Calculated properties

crystal & space group & system & theory & remark & result & experimental value \\
\hline
ordered OsGe$_{0.25}$Si$_{0.75}$ & R3 & -1.5% (11-20) biaxial strain & DFT (PBEsol) & - & unit cell dimension c 8.240 Å; theoretical density 14.16 g/cm^3; mean NN distance 2.391 Å; smallest first-neighbour distance of osmium 2.368 Å; largest Os–ligand distance in the first coordination shell 2.959 Å; perpendicular strain ε$_{⊥}$ along the (11-20) normal 1.203 % & - \\
ordered CoGe$_{0.25}$Si$_{0.75}$ & R3 & -3% (10-10) biaxial strain & DFT (PBEsol) & - & unit cell dimension c 7.481 Å; theoretical density 7.750 g/cm^3; mean NN distance 2.275 Å; smallest first-neighbour distance of germanium 2.293 Å; largest Ge–ligand distance in the first coordination shell 2.788 Å; perpendicular strain ε$_{⊥}$ along the (10-10) normal 2.626 % & - \\
Co$_{6}$TaTi & P4/mmm & +1.5% (100) biaxial strain & DFT (PBE) & - & unit cell dimension c 7.359 Å; theoretical density 9.994 g/cm^3; mean NN distance 2.548 Å; smallest first-neighbour distance of titanium 2.541 Å; largest Ti–ligand distance in the first coordination shell 2.584 Å; perpendicular strain ε$_{⊥}$ along the (100) normal -1.765 % & - \\
CrMoN$_{4}$W$_{2}$ & P3m1 & -1% (10-10) biaxial strain & DFT (PBE) & doubtful & unit cell dimension c 11.06 Å; theoretical density 12.30 g/cm^3; mean NN distance 2.119 Å; smallest first-neighbour distance of chromium 2.043 Å; largest Cr–ligand distance in the first coordination shell 2.122 Å; perpendicular strain ε$_{⊥}$ along the (10-10) normal 0.668 % & - \\
CoNi$_{2}$RuSi$_{8}$ & P4mm & -1.5% (100) biaxial strain & DFT (PBEsol) & - & unit cell dimension c 10.86 Å; theoretical density 5.325 g/cm^3; mean NN distance 2.302 Å; smallest first-neighbour distance of cobalt 2.252 Å; largest Co–ligand distance in the first coordination shell 2.332 Å; perpendicular strain ε$_{⊥}$ along the (100) normal 1.425 % & - \\
CoMn & R-3m & -1% axial strain in the [11-20] direction & DFT (PBE) & - & unit cell dimension c 12.13 Å; theoretical density 9.034 g/cm^3; mean NN distance 2.428 Å; smallest first-neighbour distance of cobalt 2.428 Å; largest Co–ligand distance in the first coordination shell 2.466 Å; average strain perpendicular to the loading direction 0.256 % & - \\
ordered Sn$_{0.2}$Si$_{0.8}$C & R3m & -1.5% axial strain in the [11-20] direction & DFT (PBEsol) & - & unit cell dimension c 39.25 Å; theoretical density 4.283 g/cm^3; mean NN distance 1.900 Å; smallest first-neighbour distance of carbon 1.842 Å; largest C–ligand distance in the first coordination shell 2.046 Å; average strain perpendicular to the loading direction 0.244 % & - \\
Y2CrMnO6 & P-6m2 & +1.2% biaxial strain in the (10-10) plane & DFT (PBE) & - & unit cell dimension c 11.80 Å; theoretical density 4.924 g/cm^3; mean NN distance 2.018 Å; smallest first-neighbour distance of yttrium 2.269 Å; largest Y–ligand distance in the first coordination shell 2.300 Å; perpendicular strain ε$_{⊥}$ along the (10-10) normal -1.266 % & - \\
Mn3Co2O5 & R-3m & -2.25% biaxial strain in the (11-20) plane & DFT (PBE) & - & unit cell dimension c 35.31 Å; theoretical density 6.019 g/cm^3; mean NN distance 2.100 Å; smallest first-neighbour distance of manganese 2.080 Å; largest Mn–ligand distance in the first coordination shell 2.266 Å; perpendicular strain ε$_{⊥}$ along the (11-20) normal 3.388 % & - \\
O$_{2}$P$_{2}$Pb$_{2}$Zn$_{3}$ & I4/mmm & -3.6% axial strain in the [100] direction & PBE+D3(BJ) & - & unit cell dimension c 18.27 Å; theoretical density 7.976 g/cm^3; mean NN distance 2.319 Å; smallest first-neighbour distance of lead 2.570 Å; largest Pb–ligand distance in the first coordination shell 2.649 Å; average strain perpendicular to the loading direction 1.397 % & - \\
CuPt-type In$_{0.5}$Ga$_{0.5}$P & - & -1.2% (10-10) biaxial strain & DFT (PBE) & - & unit cell dimension c 19.69 Å; theoretical density 4.402 g/cm^3; mean NN distance 2.417 Å; smallest first-neighbour distance of gallium 2.359 Å; largest Ga–ligand distance in the first coordination shell 2.456 Å; perpendicular strain ε$_{⊥}$ along the (10-10) normal 0.800 % & - \\
moschelite (HgI) & I4/mmm & +0.75% uniaxial strain along [100] & r²SCAN+D3(BJ) & - & unit cell dimension c 11.77 Å; theoretical density 7.573 g/cm^3; mean NN distance 2.696 Å; smallest first-neighbour distance of mercury 2.626 Å; largest Hg–ligand distance in the first coordination shell 2.766 Å; average strain perpendicular to the loading direction -0.352 % & unstrained HgI (moschelite, I4/mmm): a = 4.92, c = 11.6 Å; unstrained HgI (tetragonal, I4/mmm): density 7.7 g/cm³ (X-ray density) \\